Formula  Case  Method  Remark  net unpaired spin inside the atomic Voronoi polyhedron [electrons]
sinoite (N2OSi2)  antisite O on the N sublattice, charge -2, spin 1/2, about C1 symmetry, nucleus: Si with 1 O at 1.64 Å and 3 N at 1.71 to 1.73 Å, 3.17 Å from the atom with the most spin  DD-PBE0 on HSE06 geometries  this charge is never the stable one  0.014